Within HSE06 ΔSCF on r²SCAN geometries, an O atom (neighbours Ga at 1.81 Å (which has 4 O), Ga at 1.87 Å (4 O), Ga at 1.99 Å (5 O); 3.29 Å from the defect) at an O vacancy holding one H (charge +1; as H on metal; the missing O was bonded to 2 In and 1 Ga; nearest metals In at 1.9 Å, In at 2.1 Å, Ga at 2.7 Å, Ga at 3.1 Å and Ga at 3.4 Å) in amorphous mixed oxide of indium, gallium and zinc in the atomic proportions 3:2:1 (remark: not checked against measurements; a learned potential made the glass; without the cell's charged background, about 0.2 eV higher per unit of positive charge) is found to have an O 1s chemical shift in binding energy, referenced to the average of all O sites in the defect-free film of 0.43 eV.
Within LAK ΔSCF on r²SCAN geometries, an O atom (of a hydroxyl; neighbours Ga at 1.89 Å (which has 4 O), Ga at 1.89 Å (4 O); H at 0.973 Å; 0.97 Å from the defect) at interstitial H (charge +1; as a hydroxyl; nearest metals Ga at 2.4 Å, Ga at 2.4 Å, Ga at 2.8 Å, Ga at 3.0 Å and Ga at 3.1 Å) in amorphous Ga-Zn oxide (Ga:Zn = 5:1) (remark: a learned potential made the glass; without the cell's charged background, about 0.2 eV higher per unit of positive charge) is found to have an O 1s chemical shift in binding energy, referenced to the average of all O sites in the defect-free film of 2.10 eV.